formula, case, functional, remark, result
H adatom on clean Ag(111), coverage of 0.87 × 10¹⁴ cm⁻², r2SCAN+rVV10, this method missed its lab check, ΔE_ads (negative means binding) -2.23 eV; binding energy relative to ½ H2 (negative = more stable than ½ H2) 0.11 eV
"O-covered Mo(110) (0.50 ML, threefold sites, 2×1)", "surface Mo atom (bonded to O and 10 Mo, and to C of the adsorbate; 1.0 Å below the adsorbate-free surface's top heavy atom) beside reacted InMe3 (split into CH3In (on Mo) and 2 × CH3 (on Mo)), coverage 0.89 × 10¹⁴ cm⁻²", r2SCAN+rVV10, other products may be lower, d(Mo–O) 2.07 Å; Mo-Mo bond length (min) 2.56 Å; maximum Mo–Mo bond length 3.24 Å; surface–adsorbate Mo–C bond length 2.26 Å
tetragonal (P42/nmc) HfO2 with Ce on 6.25% of the cation sites, "clamped to the polar phase's (001) plane at -1% biaxial strain, in its own lowest orientation, one quasi-random Hf30Ce2O64 cell", r2SCAN+rVV10, this method missed its lab check, "⟨ε^S⟩, static relative permittivity 58.0; out-of-plane static permittivity at fixed strain, fourfold axis in plane 82.2; minimum principal static dielectric constant (clamped, constant strain) 18.2; intermediate principal value of the clamped static dielectric tensor 73.3; largest principal low-frequency dielectric constant, clamped (fixed strain) 82.4"
antipolar orthorhombic (Pbca) HfO2 with La on 6.25% of the cation sites and Nb on 6.25% of the cation sites, "stress-free, one quasi-random Hf28La2Nb2O64 cell", HSE06 on r2SCAN+rVV10 geometries, not checked against measurements, calculated E_gap (counting any defect levels) 4.54 eV
the reaction Ru(cymene)(chd)* → Ru(cyclo[CH2CHCHCHCHCH])(cymene)* + H* on Ru(0001) precovered with 5.7 NH per nm², "1.59 nm² cell, chd: 1,3-cyclohexadiene, cymene: p-cymene", harmonic transition-state theory on r2SCAN+rVV10//rev-vdW-DF2, "the same calculation in rev-vdW-DF2 missed its lab check on clean surfaces' barriers; any barrier to entering the layer is left out; may be too fast, as any rise to the separated fragments isn't counted", decadic logarithm of the reactive sticking coefficient at 300 °C in the absence of blocking by the layer -0.3
a 4-atom Al cluster on W(110), "lowest form found, unreacted with the surface", RPBE, the same calculation in r2SCAN+rVV10 missed its lab check, "energy released per atom when isolated adatoms aggregate into the cluster (positive if exothermic) 0.31 eV; E_detach (one atom to an isolated adatom) 0.52 eV; energy per atom relative to the bulk metal -0.72 eV; per-atom atomisation energy of the adsorbed cluster into gas-phase atoms, leaving the clean slab 3.88 eV; energy to split into supported clusters of 2 and 2 atoms 0.55 eV"
MoO2Cl2 on bare wurtzite-structured ZnO(10-10), "molecular adsorbate, areal density 0.75 nm⁻²", ωB97M-V//r2SCAN+rVV10, "not checked against measurements; partly dissociated, with a bond stretched by over 18%; at best metastable, as a reacted form is lower in r2SCAN+rVV10", ΔE_ads (negative means binding) -2.78 eV
one Hf atom on defect-free freestanding single-layer 1T-HfSe2, -, rev-vdW-DF2 on r2SCAN+rVV10 geometries, the same calculation in r2SCAN+rVV10 missed its lab check; may not be converged, "binding strength at the deepest site, measured from the isolated atom (positive if bound) 4.68 eV; penetration transition-state energy vs. free atom -3.19 eV"
O-Hf2 dangling bond near the amorphous-HfO2/monolayer-WSe2 heterointerface, "1.2 Å into the amorphous HfO2 from interface 2, total charge 0, reaction: O-H → bare O + H on a nearby anion", r2SCAN+rVV10 + transition-state theory with a kT/h prefactor, one path at one site in one model; not checked against measurements, "decadic logarithm of the forward rate constant in 1/s, corrected for zero-point energy, at 125 °C 9.5; decadic logarithm of the forward rate constant in 1/s, corrected for zero-point energy, at 400 °C 11.1"
wurtzite AlN co-doped with Li (4.17% of cation sites) and Hf (8.33% of cation sites), "unstressed, disorder represented by a single Al42Hf4Li2N48 quasirandom cell", r2SCAN+rVV10, -, average volume per cation 21.50 Å3; unit-cell c/a ratio 1.586; mean wurtzite u value 0.3842
amorphous SiO2 with 4.1×10¹⁴ OH/cm², "trimethylaluminium adsorbed on a full inhibitor layer of acetic acid (bound by AcOH + OH* → C2H3O2* + H2O; 3.4 per nm²), 1.45 nm² supercell", r2SCAN+rVV10, not checked against measurements; one patch of a glass that a learned potential made; the slab has a lower form, ΔE_ads for the molecularly adsorbed state (negative = stable) -1.25 eV
"a-InGaZnO4 (low density, 4.75 g/cc)", "O atom (bonded to 1 In, 1 Ga and 1 Zn; 3.34 Å from the defect) at interstitial H (charge -1; as a hydroxyl; nearest metals In at 2.7 Å, In at 2.8 Å, In at 2.8 Å, Ga at 2.8 Å and Ga at 2.9 Å)", LAK on r2SCAN geometries, "such values missed their lab check; a learned potential made the glass; it may ionize in a larger cell; metals trap two of the electrons, and in HSE06 such forms are almost never as stable as charge +1; includes a lasting rearrangement of the glass", ¹⁷O quadrupole coupling constant (C_Q) 2.78 MHz